Computed values

| formula | space group | method | 11 component of the elastic stiffness tensor in Voigt notation [GPa] | 12 component of the elastic stiffness tensor in Voigt notation [GPa] | 44 component of the elastic stiffness tensor in Voigt notation [GPa] |
|---|---|---|---|---|---|
| cubic intermetallic Mg3V2Al18 | Fd-3m, no. 227 | DFT (r2SCAN) | 167 | 57.4 | 68.2 |